Ta3Cr2Rh (P4/mmm), on the lattice of Ta3Mo2Rh | GGA-PBEsol | calculated band gap: 0.00 eV
Ba2In7Sn (P-4m2), -1% uniaxial strain along [110] | GGA-PBEsol | E(ε) − E(0): 0.477 meV/atom | applied uniaxial stress (σ > 0 for tension): -0.501 GPa